Calculated properties

Within r²SCAN, KRhF4 (C2/c) is found to have a m_h* (∥ b) of 5.4 m₀, an effective hole mass along the crystallographic c axis of 5.5 m₀ and a hole effective mass along a* of 25 m₀.

Mn3TiO6 (P1) was studied in r²SCAN+U shifted to the HSE06 gap, where its refractive index at 589 nm in a direction 25° from the b axis equals 2.64, its n (λ = 589 nm, E at 16° to a) equals 2.82 and its refractive index n for 589 nm light polarised at 31° to the c axis equals 3.11.

MgCd(AsO4)F (C2/c) was studied in r²SCAN, where its electron density-of-states effective mass equals 0.36 m₀, its N_C (300 K) equals 5.5e+18 cm⁻³, its energy separation to the next conduction band equals 2.72 eV, its hole effective mass m_h* equals 6.8 m₀, its m*_DOS,h equals 8.3 m₀ and its VB effective density of states at 300 K equals 6e+20 cm⁻³.

KTlPdBr6 (C2) was studied in r²SCAN+rVV10, where its heat of formation equals -0.80 eV per atom.

YHf2Zn9 (R-3m) was studied in r²SCAN, where its mean atoms-in-molecules (AIM) basin volume for Y equals 16.2 Å3, its mean atoms-in-molecules (AIM) basin volume for Hf equals 16.9 Å3 and its mean atoms-in-molecules (AIM) basin volume for Zn equals 16.1 Å3.

Within HSE06, LiPb2GaCl6 (R3) is found to have a calculated direct gap E_g^dir of 3.88 eV, a bandgap calculated with spin–orbit coupling (SOC) of 2.82 eV and a calculated E_g^dir (with SOC) of 3.06 eV.

Within r²SCAN, Ca3B2N4 (C2/m) is found to have a conduction-band effective mass of 1.10 m₀.

Within HSE06, CuPO3F·2H2O (P21/c) is found to have a calculated bandgap of 4.36 eV.